First-principles data

HexSH adsorbed on α-cristobalite SiO2(101) with 2.4 OSiMe3 and 2.4 OH per nm², coverage 0.61 per nm², intact / r²SCAN+rVV10 (remark: one of several forms of this termination) / length of the shortest O-H···S H-bond, measured from the surface H atom to the acceptor: 2.29 Å